With HSE06 on r2SCAN geometries, we obtain for an O atom (bonded to 3 Ga and 1 Zn at 1.92 to 2.21 Å) in amorphous In-Ga-Zn oxide (In:Ga:Zn = 1:2:1) (defect-free, quenched sample 1) (remark: such values missed their lab check; a learned potential made the glass) a ¹⁷O quadrupole coupling C_Q (eQV_zz/h) of 3.85 MHz.
Calculations on an O atom (bonded to 2 In and 1 Ga; to 2 In, 1 Ga and 1 Zn without the defect; 2.47 Å from the defect) at an O vacancy holding two H (charge +2; as one H on metal and a hydroxyl; the missing O was bonded to 3 In and 1 Ga; nearest metals In at 2.2 Å, In at 2.2 Å, In at 2.3 Å, Ga at 2.4 Å and In at 3.1 Å) in amorphous 4:1:1 indium-gallium-zinc oxide with r2SCAN (remark: such values missed their lab check; a learned potential made the glass) yield a ¹⁷O quadrupole coupling C_Q (eQV_zz/h) of 4.83 MHz and a quadrupolar asymmetry of 0.29.
Calculations on the gas-phase reaction TaH5 → TaH4 + H with ωB97M-V//PBE0-D3(BJ) (remark: not checked against measurements) yield a ΔH$_{diss}$(298 K) of the bond of 258.7 kJ/mol, a free energy change ΔG for the reaction at 298 K, 1 bar of 227 kJ/mol, a free energy change ΔG for the reaction at 500 K, 1 bar of 205 kJ/mol and a free energy change ΔG for the reaction at 700 K, 1 bar of 182 kJ/mol.
With transition-state theory on optB88-vdW//r2SCAN+rVV10, we obtain for MoCl5 adsorbed on a full inhibitor layer of (dimethylamino)trimethylsilane (bound by SiMe3(NMe2) → SiC5H14N* + ½ H2; 1.9 per nm²) on bare Ru(0001) slab (simulation cell cross-section 1.57 nm²) (remark: not checked against measurements; the inhibitors move aside, over an unknown barrier; with estimated vibrations) an Arrhenius E$_{des}$ for intact molecular desorption at 400 °C of 4.47 eV, a log10 k$_{des}$ (k$_{des}$ in s⁻¹) for desorption of the intact molecule at 250 °C of -24.5, a log10 k$_{des}$ (k$_{des}$ in s⁻¹) for desorption of the intact molecule at 400 °C of -14.9 and a log10 k$_{des}$ (k$_{des}$ in s⁻¹) for desorption of the intact molecule at 550 °C of -8.8.